Calculated properties

| Compound | Symmetry | Method | Result |
|---|---|---|---|
| Sr3Pt7B2 | R-3m | DFT (r2SCAN) | average QTAIM atomic volume of Sr 16.7 Å³; average QTAIM atomic volume of Pt 20.9 Å³; average QTAIM atomic volume of B 6.4 Å³ |
| intermetallic Sc$_{2}$RhAl | No. 123 | DFT (r2SCAN) | average QTAIM atomic volume of Sc 11.2 Å³; average QTAIM atomic volume of Rh 26.8 Å³; average QTAIM atomic volume of Al 22.3 Å³ |